Simulation summary

Task: estimate the r2SCAN meta-GGA result for a C$_{\mathrm{O}}$ center in monoclinic hafnium(IV) oxide (charge +4, at a 3-fold site of O, C1 symmetry, local vibrational mode: the 2nd highest of 3, mainly a stretch of O-C).
Answer: share of the mode's kinetic energy (on the defect's C) 0.67, share of the mode's kinetic energy (on an O 1.33 Å from the defect's C) 0.27 and share of the mode's kinetic energy (on an O 1.30 Å from the defect's C) 0.04

Task: estimate the r2SCAN meta-GGA result for the (H$_{\mathrm{i}}$ + V$_{\mathrm{C}}$) complex in 4H-carborundum (4H polytype, charge +3, C1 but nearly Cs symmetry, local vibrational mode: the only one) (remark: may lie within the host's longitudinal optical band).
Answer: share of the mode's kinetic energy (on the defect's H) 0.65 and angle of the motion from the c axis (for the defect's H) 54 degrees

Q: What does r2SCAN meta-GGA give for B on Si's site next to interstitial F in α-quartz SiO2 (P3221) (charge -1, C1 symmetry, local vibrational mode: the 3rd highest of 4, in a phonon gap)?
A: The share of the mode's kinetic energy (on a nearby Si, the 3rd highest in share of 3 such) is 0.03.

Task: estimate the r2SCAN meta-GGA result for the (P$_{\mathrm{N}}$ + As$_{\mathrm{N}}$) complex in wurtzite gallium mononitride (charge +2, C1 symmetry, local vibrational mode: the 2nd highest of 2, in a phonon gap).
Answer: share of the mode's kinetic energy (on the defect's P) 0.77, share of the mode's kinetic energy (on a Ga 2.25 Å from the defect's P) 0.10, share of the mode's kinetic energy (on a Ga 2.26 Å from the defect's P) 0.10 and angle of the motion from the c axis (for the defect's P) 31 degrees

Q: What does r2SCAN meta-GGA give for the (Cl$_{\mathrm{i}}$ + Te$_{\mathrm{Si}}$) complex in elemental silicon-I (charge +1, C1 but nearly Cs symmetry, local vibrational mode: the only one, mainly a stretch of Si-Cl) (remark: may depend on the cell's size and k-points)?
A: The share of the mode's kinetic energy (on a Si 2.07 Å from the defect's Cl) is 0.38, the share of the mode's kinetic energy (on the defect's Cl) is 0.29, the share of the mode's kinetic energy (on a nearby Si) is 0.14 and the angle of the motion from a ⟨111⟩ direction (for the defect's Cl) is 11 degrees.

Task: estimate the r2SCAN meta-GGA result for the (H$_{\mathrm{i}}$ + Mg$_{\mathrm{Si}}$) complex in beta-trisilicon tetranitride (charge -1, C1 symmetry, local vibrational mode: the highest of 3 found about its light atoms, mainly a stretch of N-H) (remark: further local modes may be missing).
Answer: share of the mode's kinetic energy (on the defect's H) 0.94, share of the mode's kinetic energy (on an N 1.04 Å from the defect's H) 0.06 and angle of the motion from the c axis (for the defect's H) 13 degrees